Compound; System; Theory; Remark; net growth per cycle (GPC) of Hf at 200 °C [atoms/nm²]; net growth per cycle (GPC) of Si at 200 °C [atoms/nm²]
thermal ALD of HfSi on Si-terminated HfSi(210) (axes b < c < a) from Hf(N(CH3)2)3Cp, then SiHCl3, then H2; doses: 10 Pa for 2 s then 100 Pa for 10 s then 100 Pa for 10 s, with 5 s purges; a mean-field microkinetic model on rev-vdW-DF2 (worse than guessing on published processes); "this model missed its lab check; the model has no sink for the precursor's carbon, so any that stays limits growth; some by-products' volatility is assumed; no growth of HfSi, with solid C favoured; that may be false, as this functional puts deposition too far uphill"; 0.00; 0.00